First-principles data

compound & case & theory & remark & result \\
\hline
a free-standing (001) film of 6 cation layers cut from antipolar orthorhombic (Pbca) ZrO2 & indexed on a 10.1 × 5.3 × 5.1 Å cell, with 2 HF taken up on each face per 53 Å² cell & r²SCAN+rVV10 & not checked against measurements & interlayer relaxation between cation layers 1 and 2 relative to the bulk (numbered from the surface, averaged over both faces) -2.5 %; interlayer relaxation between cation layers 2 and 3 relative to the bulk (numbered from the surface, averaged over both faces) -0.2 %; interlayer relaxation between cation layers 3 and 4 relative to the bulk (numbered from the surface, averaged over both faces) -0.3 % \\
freestanding (0001)-oriented film of wurtzite ZnO (P63mc, 6 cation layers thick) & 2×2 in-plane cell, positive termination decorated with Cl⁻ and negative termination with H⁺, 1 of each per 36 Å² & r²SCAN+rVV10 & not checked against measurements & relaxation of the metal-layer spacing d_1,2 compared with the bulk crystal (first layer on the positive side of the polarization) -3.7 %; relaxation of the metal-layer spacing d_2,3 compared with the bulk crystal (first layer on the positive side of the polarization) -2.3 %; relaxation of the metal-layer spacing d_3,4 compared with the bulk crystal (first layer on the positive side of the polarization) -2.2 %; relaxation of the metal-layer spacing d_4,5 compared with the bulk crystal (first layer on the positive side of the polarization) -2.1 %; relaxation of the metal-layer spacing d_5,6 compared with the bulk crystal (first layer on the positive side of the polarization) -1.9 % \\
substrate-free Hf$_{0.5}$Zr$_{0.5}$O$_{2}$ film with a thickness of 8 cation layers, cut parallel to the (101) plane of the polar Pca21 crystal & c as the polar axis, Hf and Zr alternating plane by plane, each face of the 37 Å² slab cell carrying 3 × (NH instead of O) & r²SCAN+rVV10 & not checked against measurements; it may have no barrier to the lower form; only metastable & relaxation of the metal-layer spacing d_1,2 compared with the bulk crystal (first layer on the positive side of the polarization) -16.0 %; relaxation of the metal-layer spacing d_2,3 compared with the bulk crystal (first layer on the positive side of the polarization) 4.0 %; relaxation of the metal-layer spacing d_3,4 compared with the bulk crystal (first layer on the positive side of the polarization) 3.9 %; relaxation of the metal-layer spacing d_4,5 compared with the bulk crystal (first layer on the positive side of the polarization) 0.3 %; relaxation of the metal-layer spacing d_5,6 compared with the bulk crystal (first layer on the positive side of the polarization) 1.5 %; relaxation of the metal-layer spacing d_6,7 compared with the bulk crystal (first layer on the positive side of the polarization) 5.7 % \\
substrate-free HfO$_{2}$ film 8 cation layers thick, cut parallel to the (112) plane of the tetragonal P42/nmc crystal & reference cell for hkl: 3.6 × 3.6 × 5.2 Å, adsorbate loading per face: 3 HCl per 36 Å² & r²SCAN+rVV10 & not checked against measurements; it may have no barrier to the lower form; sensitive to the arrangement of H; only metastable & relative change in interlayer spacing from the bulk value for cation layers 1 and 2 (layer 1 at the face with the higher vacuum level) -2.0 %; relative change in interlayer spacing from the bulk value for cation layers 2 and 3 (layer 1 at the face with the higher vacuum level) -0.6 %; relative change in interlayer spacing from the bulk value for cation layers 3 and 4 (layer 1 at the face with the higher vacuum level) 1.0 %; relative change in interlayer spacing from the bulk value for cation layers 4 and 5 (layer 1 at the face with the higher vacuum level) -0.8 %; relative change in interlayer spacing from the bulk value for cation layers 5 and 6 (layer 1 at the face with the higher vacuum level) 0.7 %; relative change in interlayer spacing from the bulk value for cation layers 6 and 7 (layer 1 at the face with the higher vacuum level) 2.0 % \\
freestanding (0001)-oriented film of wurtzite AlN (P63mc, 2 cation layers thick) & 2×2 in-plane cell, positive termination decorated with F⁻ and negative termination with H⁺, 3 of each per 33 Å² & r²SCAN+rVV10 & not checked against measurements & relaxation of the metal-layer spacing d_1,2 compared with the bulk crystal (first layer on the positive side of the polarization) -2.1 % \\
isolated slab of 6 cation layers cleaved from bulk rutile GeO$_{2}$ (P42/mnm) along the (101) plane & 2×1 (46 Å²), 2×[O ⟶ 2 F] on each face & r²SCAN+rVV10 & not checked against measurements & interlayer relaxation between cation layers 1 and 2 relative to the bulk (numbered from the surface, averaged over both faces) -1.2 %; interlayer relaxation between cation layers 2 and 3 relative to the bulk (numbered from the surface, averaged over both faces) 0.3 %; interlayer relaxation between cation layers 3 and 4 relative to the bulk (numbered from the surface, averaged over both faces) -0.1 % \\